Calculations on Al2Ga3P3Se3 (Pm) with MACE-MPA-0 (machine-learned potential) yield a Hill shear modulus of 29.71 GPa, a Young's modulus (Voigt–Reuss–Hill average) of 75.54 GPa, a maximum zone-centre vibrational frequency of the computational cell of 415.5 cm⁻¹, an energy relative to the composition-weighted average of Ga5P3Se3 and Al5P3Se3 in their Pmm2 forms of -4.222 meV per atom, a νH of 0.271 and a polycrystalline longitudinal sound velocity of 4.934 km/s. Calculations on MnTiBa2O6 (Fm-3m) with DFT (PBEsol) (remark: not the ground state) yield a Hill shear modulus of 116.8 GPa, a Young's modulus (Voigt–Reuss–Hill average) of 288.3 GPa, a c11 of 312.0 GPa, a c12 of 115.5 GPa, a c44 of 131.1 GPa and a maximum spin magnetic moment on a single atom of 2.436 μ_B.